First-principles data

According to r²SCAN+rVV10 with HSE06 band edges, a body-centered tetragonal In(001)/cubic GaN(100) stack, coincidence cell 2 (remark: this method failed a lab check: a barrier's change between two metals on one substrate) has a Schottky barrier height for electrons of 1.42 eV and a Schottky barrier height for holes of 1.58 eV.

According to r²SCAN with HSE06 band edges, Mo2C on ZnSe(001) (remark: this method failed a lab check: a barrier's change between two contacts on one III–V crystal; this method failed a lab check: a barrier's change between two nitrides or other such compounds on Si or Ge) has a Schottky barrier height for electrons of 1.42 eV and a Schottky barrier height for holes of 0.869 eV.

At the r²SCAN with HSE06 band edges level, PtSi in contact with Cd₂SeTe(001) (remark: this method failed a lab check: a barrier's change between two contacts on one III–V crystal; this method failed a lab check: a barrier's change between two nitrides or other such compounds on Si or Ge) shows a Schottky barrier height for electrons of 0.0569 eV and a Schottky barrier height for holes of 1.04 eV.

When Pb on ZnSe is measured, the Schottky barrier for electrons is 1.16 eV (300 K). At the r²SCAN with HSE06 band edges level, Pb in contact with ZnSe(110) (remark: this method failed a lab check: a barrier's change between two contacts on one III–V crystal; this method failed a lab check: a barrier's change between two nitrides or other such compounds on Si or Ge) shows a Schottky barrier height for electrons of 0.902 eV and a Schottky barrier height for holes of 1.39 eV.

At the r²SCAN+rVV10 with HSE06 band edges level, a hexagonal WB₂(0001)/4H SiC(101̄0) stack, coincidence cell 3 (remark: this method failed a lab check: a barrier's change between two metals on one substrate) shows a Schottky barrier height for electrons of 1.68 eV and a Schottky barrier height for holes of 1.46 eV.

According to r²SCAN+rVV10 with HSE06 band edges, a fcc Au(110)/cubic BaZrO₃(110) stack, coincidence cell 2 (remark: this method failed a lab check: a barrier's change between two metals on one substrate) has a Schottky barrier height for electrons of 1.89 eV and a Schottky barrier height for holes of 2.79 eV.

At the r²SCAN+rVV10 with HSE06 band edges level, Im-3m V(110) on P63mc PbI2(0001) [4H polytype] (remark: this method failed a lab check: a barrier's change between two metals on one substrate) shows a Schottky barrier height for electrons of 0.441 eV and a Schottky barrier height for holes of 1.76 eV.

According to r²SCAN+rVV10 with HSE06 band edges, a fcc Au(100)/trigonal BaMg₂Sb₂(101̄1) stack, coincidence cell 3 (remark: this method failed a lab check: a barrier's change between two metals on one substrate) has a Schottky barrier height for electrons of 0.553 eV and a Schottky barrier height for holes of 0.613 eV.

According to r²SCAN+rVV10 with HSE06 band edges, a fcc Pd(111)/cubic CaO(100) stack (remark: this method failed a lab check: a barrier's change between two metals on one substrate) has a Schottky barrier height for electrons of 2.89 eV and a Schottky barrier height for holes of 2.42 eV.

At the r²SCAN+rVV10 with HSE06 band edges level, a cubic Ir(100)/cubic C(100) stack (remark: this method failed a lab check: a barrier's change between two metals on one substrate) shows a Schottky barrier height for electrons of 4.17 eV and a Schottky barrier height for holes of 1.14 eV.

According to r²SCAN with HSE06 band edges, Sr in contact with CdSe(0001) (remark: this method failed a lab check: a barrier's change between two contacts on one III–V crystal; this method failed a lab check: a barrier's change between two nitrides or other such compounds on Si or Ge) has a Schottky barrier height for electrons of -0.515 eV and a Schottky barrier height for holes of 1.93 eV.

At the r²SCAN+rVV10 with HSE06 band edges level, a fcc Pt(111)/rhombohedral Al₂O₃(112̄3) stack, coincidence cell 2 (remark: this method failed a lab check: a barrier's change between two metals on one substrate) shows a Schottky barrier height for electrons of 4.91 eV and a Schottky barrier height for holes of 3.28 eV.

At the r²SCAN with HSE06 band edges level, V in contact with BeTe(001) (remark: this method failed a lab check: a barrier's change between two contacts on one III–V crystal; this method failed a lab check: a barrier's change between two nitrides or other such compounds on Si or Ge) shows a Schottky barrier height for electrons of 2.11 eV and a Schottky barrier height for holes of 0.302 eV.

At the r²SCAN+rVV10 with HSE06 band edges level, a C49 ZrSi₂(010)/cubic LiCl(100) stack (remark: this method failed a lab check: a barrier's change between two metals on one substrate) shows a Schottky barrier height for electrons of 2.58 eV and a Schottky barrier height for holes of 5.32 eV.

At the r²SCAN+rVV10 with HSE06 band edges level, a hexagonal Nb₂GaC(0001)/cubic GeTe(111) stack (remark: this method failed a lab check: a barrier's change between two metals on one substrate) shows a Schottky barrier height for electrons of -0.0186 eV and a Schottky barrier height for holes of 0.300 eV.

At the r²SCAN+rVV10 with HSE06 band edges level, a hexagonal Pt₂B(101̄0)/cubic BeS(110) stack (remark: this method failed a lab check: a barrier's change between two metals on one substrate) shows a Schottky barrier height for electrons of 1.61 eV and a Schottky barrier height for holes of 2.47 eV.

Experimentally, Fe on GaN has a Schottky barrier for electrons of 0.85 eV (chemically cleaned, air-exposed surface, I-V). At the r²SCAN+rVV10 with HSE06 band edges level, a cubic Fe(100)/cubic GaN(100) stack (remark: this method failed a lab check: a barrier's change between two metals on one substrate) shows a Schottky barrier height for electrons of 0.899 eV and a Schottky barrier height for holes of 2.11 eV.

At the r²SCAN+rVV10 with HSE06 band edges level, a cubic FeCo(110)/monoclinic Y₂Si₂O₇(110) stack (remark: this method failed a lab check: a barrier's change between two metals on one substrate) shows a Schottky barrier height for electrons of 2.31 eV and a Schottky barrier height for holes of 4.30 eV.

According to r²SCAN+rVV10 with HSE06 band edges, a hexagonal Ho(101̄1)/cubic RuGe(100) stack (remark: this method failed a lab check: a barrier's change between two metals on one substrate; 4f levels left out) has a Schottky barrier height for electrons of 0.328 eV and a Schottky barrier height for holes of 0.222 eV.

According to r²SCAN+rVV10 with HSE06 band edges, a fcc Al(100)/cubic BaS(100) stack (remark: this method failed a lab check: a barrier's change between two metals on one substrate) has a Schottky barrier height for electrons of 0.483 eV and a Schottky barrier height for holes of 2.58 eV.

At the r²SCAN+rVV10 with HSE06 band edges level, a CuAl2-type FeSn₂(100)/hexagonal ZnO(101̄0) stack (remark: this method failed a lab check: a barrier's change between two metals on one substrate) shows a Schottky barrier height for electrons of -0.00265 eV and a Schottky barrier height for holes of 2.52 eV.

According to r²SCAN+rVV10 with HSE06 band edges, a cubic TiN(100)/cubic K₂O(111) stack (remark: this method failed a lab check: a barrier's change between two metals on one substrate) has a Schottky barrier height for electrons of 2.36 eV and a Schottky barrier height for holes of 0.850 eV.

At the r²SCAN+rVV10 with HSE06 band edges level, a cubic RuAl(100)/cubic ZnGa₂O₄(100) stack, coincidence cell 2 (remark: this method failed a lab check: a barrier's change between two metals on one substrate) shows a Schottky barrier height for electrons of 0.686 eV and a Schottky barrier height for holes of 3.73 eV.

According to r²SCAN with HSE06 band edges, Ti₃SiC₂ in contact with CdSe(0001) (remark: this method failed a lab check: a barrier's change between two contacts on one III–V crystal; this method failed a lab check: a barrier's change between two nitrides or other such compounds on Si or Ge) has a Schottky barrier height for electrons of -0.287 eV and a Schottky barrier height for holes of 1.70 eV.

According to r²SCAN+rVV10 with HSE06 band edges, Fm-3m Pb(111) on Fm-3m MgO(100) (remark: this method failed a lab check: a barrier's change between two metals on one substrate) has a Schottky barrier height for electrons of 3.38 eV and a Schottky barrier height for holes of 3.31 eV.

At the r²SCAN+rVV10 with HSE06 band edges level, a fcc Co(110)/monoclinic HfO₂(101̄) stack (remark: this method failed a lab check: a barrier's change between two metals on one substrate) shows a Schottky barrier height for electrons of 1.85 eV and a Schottky barrier height for holes of 3.82 eV.

At the r²SCAN+rVV10 with HSE06 band edges level, Ta(110)/LiTaO₃(101̄0) shows a Schottky barrier height for electrons of 0.753 eV.

At the r²SCAN+rVV10 with HSE06 band edges level, TaSe₂/monolayer SnS (remark: this method failed a lab check: a barrier's change between two contacts, against spectra) shows a Schottky barrier height for electrons of 1.88 eV and a Schottky barrier height for holes of 0.259 eV.

At the r²SCAN+rVV10 with HSE06 band edges level, RuO₂(110)/monolayer ZrSe₂ (remark: this method failed a lab check: a barrier's change between two contacts, against spectra) shows a Schottky barrier height for electrons of 0.575 eV and a Schottky barrier height for holes of 0.467 eV.

At the r²SCAN+rVV10 with HSE06 band edges level, a L21 Co₂FeAl(111)/cubic BAs(111)B stack (remark: this method failed a lab check: a barrier's change between two metals on one substrate) shows a Schottky barrier height for electrons of 1.52 eV and a Schottky barrier height for holes of 0.232 eV.

At the r²SCAN+rVV10 with HSE06 band edges level, monolayer PdSe2 on HfSiS (remark: this method failed a lab check: a barrier's change between two contacts, against spectra) shows a Schottky barrier height for electrons of 0.996 eV and a Schottky barrier height for holes of 1.25 eV.

According to r²SCAN+rVV10 with HSE06 band edges, a fcc Pt(111)/rhombohedral LaAlO₃(0001) stack (remark: this method failed a lab check: a barrier's change between two metals on one substrate) has a Schottky barrier height for electrons of 2.34 eV and a Schottky barrier height for holes of 2.90 eV.